Calculated properties

With PBE, we obtain for La₂NiAlO₆ [C2/m] a D_calc of 6.619 g/cm^3, a mean NN distance of 2.005 angstrom, an a of 9.509 angstrom, a cell parameter along the b axis of 5.369 angstrom, a lattice constant c of 5.432 angstrom and a β angle of the conventional unit cell of 123.8 deg.